monoclinic Co6 Fe5 Ti1 (space group P2/m, #10), [001]–[010] shear strain: +2.25% by MACE-MPA-0 (machine-learned potential) → energy relative to the unstrained structure 2.498 meV/atom, shear stress 2.978 GPa
tetragonal Cu1 Sc1 Se4 Zn2 (space group I-42m, #121), under biaxial strain of -3% in the (001) plane by optB86b-vdW → energy relative to the unstrained structure 7.144 meV/atom, mean in-plane stress σ∥ (positive = tensile) -1.641 GPa
Ti3W9Al4 (space group C2), -0.8% biaxial strain in the (001) plane by EAM (force field) → energy relative to the unstrained structure 3.135 meV/atom, mean in-plane stress σ∥ (positive = tensile) -3.724 GPa
tetragonal Al1 Ni6 Pd1 (space group P4/mmm, #123), under biaxial strain of +0.8% in the (001) plane by EAM (force field) → energy relative to the unstrained structure 0.630 meV/atom, mean in-plane stress σ∥ (positive = tensile) 1.032 GPa
monoclinic C5 Ge1 Si5 Sn1 (space group Pm, #6), under biaxial strain of +2% in the (001) plane by PET-MAD-S 1.6 (machine-learned potential) → energy relative to the unstrained structure 11.11 meV/atom, mean in-plane stress σ∥ (positive = tensile) 6.906 GPa
chalcopyrite copper indium selenide (space group I-42d, #122), -3% strain applied along the [001] axis by DFT (PBE) → energy relative to the unstrained structure 2.504 meV/atom, applied uniaxial stress (σ > 0 for tension) -1.026 GPa
TaW2MoSe8 (space group Pmm2), -1% biaxial strain in the (010) plane by PBE+D3(BJ) → energy relative to the unstrained structure 2.945 meV/atom, mean in-plane stress σ∥ (positive = tensile) -2.295 GPa
orthorhombic C1 N4 Si2 (space group Aea2, #41), under biaxial strain of +3.6% in the (001) plane by MACE-MPA-0 (machine-learned potential) → energy relative to the unstrained structure 42.87 meV/atom, mean in-plane stress σ∥ (positive = tensile) 13.24 GPa